amorphous Si3N4 with NH2 and NH surface densities of 4.3 and 4.3 nm⁻², etch step (*N)3SiF + HF(g) → (*N)2SiF2 + *NH (HF breaking the Si-N back bond), site: Si, initial bonds: F 1.61 Å, N 1.74 Å, N 1.74 Å, N 1.75 Å, bond broken: 1.75 Å, cell area: 1.16 nm²; r2SCAN+rVV10 (remark: a proton is already shared or passed in the adsorbed state; one patch of a glass that a learned potential made; one site of one small amorphous model; the surface is metastable, as it has a lower form); zero-point vibrational energy (ZPVE) correction to the barrier height from the adsorbed state: -0.05 eV; ZPE correction to the reactant adsorption energy: 0.08 eV
Ge(100)-(2×1), with one H on each dimer atom, etch step (*Ge)2GeBr2 + Br(g) → (*Ge)GeBr3 + *Ge• (Br• breaking the Ge-Ge back bond; once the site has reacted with 1 HBr), 1.28 nm² cell; r2SCAN+rVV10 (remark: its electronic state is in doubt; the saddle covers only part of the step); ΔE_ZPE for the barrier measured from the adsorbed state: 0.00 eV